Simulation summary

Task: estimate the PBE0-D3(BJ) result for gaseous TaHF4.
Answer: d(Ta-H), centre to ligand 1.739 angstrom, d_min(Ta-F), central atom to ligand 1.841 angstrom, upper end of the range of central Ta to ligand F distances 1.866 angstrom, intrinsic atomic orbital charge on the central Ta 2.01 e and net atomic charge of the central tantalum atom by Bader partitioning 3.01 e

Task: estimate the ωB97X-D3(BJ) result for gaseous TaHCl⁻ (triplet, anion of: chlorohydridotantalum) (remark: a ground state's spin is unsure).
Answer: tantalum–hydrogen distance 1.873 angstrom, tantalum–chlorine distance 2.388 angstrom and angle subtended at Ta by Cl and H 180 degrees